Calculated properties

Compound & System & Functional & Highest local vibrational mode (LVM) frequency with only this atom allowed to move [cm⁻¹] \\
\hline
low quartz (SiO$_2$) & point defect Al$_{\mathrm{Si}}$, charge -1, C2 symmetry, atom: the defect's Al, with 4 O as neighbours & HSE06 at r2SCAN's lattice & 581 \\